Relaxed structures from a DFT study of the gas-phase abstraction Hf(CH3O)4 + Br → Hf(CH3O)3(HCHO) + HBr

They can include metastable forms and fragments. Learned potentials proposed many of the starting structures.

The reactants' complex (1 Br, 4 C, 12 H, 1 Hf and 4 O atoms, doublet), relaxed in ωB97X-D3(BJ):
22
pbc="F F F"
Hf -0.059 -0.073 -0.034
C 1.379 -1.974 -2.328
H 1.438 -3.004 -1.932
H 2.392 -1.672 -2.649
H 0.725 -1.984 -3.219
O 0.888 -1.099 -1.362
C -2.894 1.166 -1.074
H -2.964 1.609 -2.083
H -3.005 1.977 -0.331
H -3.736 0.463 -0.948
O -1.674 0.508 -0.912
C 2.47 2.191 0.413
H 2.888 2.165 1.433
H 2.206 3.229 0.154
H 3.235 1.829 -0.296
O 1.352 1.356 0.314
C -0.855 -1.759 2.644
H -0.998 -0.911 3.337
H -0.127 -2.457 3.094
H -1.818 -2.288 2.538
O -0.399 -1.313 1.402
Br -0.443 2.04 1.84
